First-principles data

At the optB88-vdW//r2SCAN+rVV10 level, the reaction Co(iPr-amd)2 → C16H33CoN4* + H* (by C-H scission; Co(iPr-amd)2 = bis(N,N'-diisopropylacetamidinato)cobalt) on bare ruthenium(0001) (surface cell area 1.57 nm²) (remark: r2SCAN+rVV10 missed its lab check on barriers) shows a saddle-point energy relative to the isolated reactants of -3.25 eV.
At the HSE06-D3(BJ)//r2SCAN+rVV10 level, the reaction [C4H12NSi]* + CoCp(CO)2 → [C4H12NSi]Co(C5H5)(CO)* + CO (CoCp(CO)2 = dicarbonyl(cyclopentadienyl)cobalt) at a full inhibitor layer of bis(dimethylamino)dimethylsilane (bound by SiMe2(NMe2)2 + H* → SiC4H12N* + C2H7N; 2.1 per nm²), less one molecule per cell, on amorphous SiO2 with 4.1 OH per nm² (1.45 nm² cell) (remark: not checked against measurements; its electronic state is in doubt; one patch of a glass that a learned potential made; the reference layer relaxed to a lower form; the slab has a lower form) shows a saddle-point energy relative to the isolated reactants of 1.16 eV and an Ea from the adsorbed state of 1.85 eV.
At the r2SCAN+rVV10 level, the reaction WOCl4 → WOCl3* + Cl* at a full inhibitor layer of butanethiol (bound by BuSH → C4H9S* + ½ H2; 5.6 per nm²), less one molecule per cell, on bare TiN(100) (1.78 nm² cell) (remark: not checked against measurements; other bonds change too; the inhibitors move aside, over an unknown barrier; the reference layer relaxed to a lower form; the top may be a constrained point on the way into the layer) shows a saddle-point energy relative to the isolated reactants of -0.20 eV and an increase in TS energy caused by the inhibitor, relative to the uninhibited surface, each at its best site of 4.18 eV.
At the optB88-vdW//r2SCAN+rVV10 level, the reaction [C6H5N]H* + ZnEt2 → [C6H5N]ZnEt* + C2H6 (ZnEt2 = diethylzinc) at a full inhibitor layer of aniline (bound by aniline + OH* → C6H6N* + H2O; 4.5 per nm²), less one molecule per cell, on a-Al2O3 (7.2 OH/nm²) (surface cell area 1.11 nm²) (remark: not checked against measurements; an unconfirmed saddle; one patch of a glass that a learned potential made; the slab has a lower form) shows a saddle-point energy relative to the isolated reactants of 0.85 eV.
According to optB88-vdW//r2SCAN+rVV10, the reaction O-[C3H9Si]* + Hf(NMe2)4 → O-Hf(NMe2)3* + [C3H9Si]NMe2 (Hf(NMe2)4 = tetrakis(dimethylamido)hafnium) at a full inhibitor layer of (dimethylamino)trimethylsilane (bound by SiMe3(NMe2) + H* → SiC3H9* + C2H7N; 3.3 per nm²) on Si0.5Ge0.5(100), with OH on each dimer's Si and H on its Ge, on alternate sides of the row (1.22 nm² cell) (remark: not checked against measurements; from a constrained structure, not a true saddle; one random arrangement of the alloy) has a saddle-point energy relative to the isolated reactants of 2.45 eV and an Ea from the adsorbed state of 3.27 eV.
According to ωB97M-V//r2SCAN+rVV10, the reaction [C8H17O3P]H* + HfCp(NMe2)3 → [C8H17O3P]Hf(C5H5)(NMe2)2* + HNMe2 (HfCp(NMe2)3 = (cyclopentadienyl)tris(dimethylamido)hafnium) at a full inhibitor layer of octylphosphonic acid (bound by OctPO3H2 + OH* → PC8H17O3* + H* + H2O; 5.0 per nm²) on amorphous HfO2 with 6.7 OH per nm² (1.19 nm² cell) (remark: not checked against measurements; from a constrained structure, not a true saddle; one patch of a glass that a learned potential made; the reference layer relaxed to a lower form) has a saddle-point energy relative to the isolated reactants of 6.41 eV and an Ea from the adsorbed state of 7.14 eV.
At the rev-vdW-DF2//r2SCAN+rVV10 level, the reaction C4H7O* + H2 → butanal + H* at a full inhibitor layer of butanal (bound by butanal → C4H7O* + ½ H2; 5.4 per nm²) on bare platinum(111) (surface cell area 1.67 nm²) (remark: r2SCAN+rVV10 missed its lab check on layers' densities and losses; a barrierless path may exist; a higher saddle may lie on the way; an unconfirmed saddle) shows a saddle-point energy relative to the isolated reactants of 0.59 eV.
At the rev-vdW-DF2//r2SCAN+rVV10 level, the reaction [C4H9S]* + HfCl4 → Cl* + [C4H9S]HfCl3 at a full inhibitor layer of butanethiol (bound by BuSH → C4H9S* + ½ H2; 6.1 per nm²) on bare tungsten(110) (surface cell area 1.48 nm²) (remark: not checked against measurements; the top may be a constrained point on the way into the layer) shows a saddle-point energy relative to the isolated reactants of 3.95 eV.
According to rev-vdW-DF2//r2SCAN+rVV10, the reaction Ru(EtCp)2 → Ru(EtCp)* + EtCp* (Ru(EtCp)2 = bis(ethylcyclopentadienyl)ruthenium) at a full inhibitor layer of butanoic acid (bound by nPrCOOH → C4H7O2* + ½ H2; 6.1 per nm²), less one molecule per cell, on bare Cu(111) (1.48 nm² cell) (remark: not checked against measurements; a surface atom is drawn up, over an unknown barrier; from a constrained structure, not a true saddle; the inhibitors move aside, over an unknown barrier) has a saddle-point energy relative to the isolated reactants of 4.22 eV and an Ea from the adsorbed state of 4.69 eV.
According to optB88-vdW//r2SCAN+rVV10, the reaction MoO2Cl2 → MoO2Cl* + Cl* at a full inhibitor layer of pyridine (bound by pyridine → C5H4N* + ½ H2; 4.6 per nm²) on bare molybdenum(110) (surface cell area 1.54 nm²) (remark: not checked against measurements) has a saddle-point energy relative to the isolated reactants of -0.30 eV and an energy change of reaction from isolated reactants to adsorbed products of -0.74 eV.
According to rev-vdW-DF2//r2SCAN+rVV10, the reaction MoO2Cl2 → MoOCl2* + O* at a full inhibitor layer of butanethiol (bound by BuSH → C4H9S* + ½ H2; 6.5 per nm²), less one molecule per cell, on NiAl(110) (clean surface) (surface cell area 0.92 nm²) (remark: not checked against measurements; from a constrained structure, not a true saddle; the inhibitors move aside, over an unknown barrier; the reference layer relaxed to a lower form; the top may be a constrained point on the way into the layer) has a saddle-point energy relative to the isolated reactants of 0.19 eV and an increase in TS energy caused by the inhibitor, relative to the uninhibited surface, each at its best site of 1.83 eV.